Simulation summary

According to DFT (LDA), PbZn5Te6 (#156) has a directionally averaged hole effective mass (harmonic mean) of 0.318 m_0.

At the DFT (r2SCAN) level, Sc2YAlO6 (#148) (remark: doubtful) shows a directionally averaged hole effective mass (harmonic mean) of 1.486 m_0.

According to vdW-DF2, L10 NiFe (+2.25% strain applied along the [110] axis) has a minimum optical phonon frequency ω_min at the Γ point (imaginary modes negative) of 145.0 1/cm.

According to revTPSS, Ti6Bi2P (#189) has a reflectance at 589 nm of 49.53 %, a n at 589 nm of 2.818, a k (589 nm) of 2.785, a n at 193 nm of 1.445 and a k (193 nm) of 2.530.